Computed values

Compound  Symmetry  System  Theory  Remark  Result
CsScMnBr6  P312  -  PBEsol  -  energy of formation -1.57 eV/atom
trigonal Fe₉Pd₂Pt  No. 164  -  MACE-MPA-0 (machine-learned potential)  -  lowest optical phonon at the zone centre (negative if imaginary) 71.44 cm⁻¹
stannite Cu₂HgSnTe₄  -  Mo_Hg defect, 1 in every 4 substituted  BEEF-vdW  doubtful: it includes the strain energy of another functional's geometry  substitution energy 1.50 eV
tetragonal BIn₂Sb₃ (100)  No. 119  8.5 Å thick film  SevenNet-l3i5 (machine-learned potential)  -  surface energy 0.31 J/m2